Q: What does PET-OMat-S (machine-learned potential) give for a neutral Al vacancy in AlGaMgO4 in Imma (28-atom cell, μ_i = μ_i(pure element))?
A: The energy of formation is 11.50 eV.

Task: estimate the PET-OMAD-S+D3(BJ) (machine-learned potential) result for a neutral C self-interstitial in SnSi5C6 in Cm (24-atom cell, μ_i = μ_i(pure element)).
Answer: energy of formation 5.45 eV